formula	case	method	remark	XPS chemical shift of Hf 4f7/2 from the substrate component [eV]
HfO$_{2}$(001) (monoclinic, clean surface)	surface Hf atom (bonded to 5 O and H; 0.9 Å below the adsorbate-free surface's top heavy atom; one of 2 alike) beside reacted GeH4 (split into GeH3 (on O) and H (on Hf)), θ = 0.95 nm⁻²	HSE06 ΔSCF on r2SCAN+rVV10 geometries	its lab check passed, but had no case like this; the surface is metastable, as it has a lower form; other products may be lower; less sure for a transition metal in a compound	0.00